crystal  symmetry  case  functional  workfunction [eV]
tetragonal FeRuV₂  P4/mmm, tetragonal  (110) surface, 6.2 Å slab  DFT (PBEsol)  4.76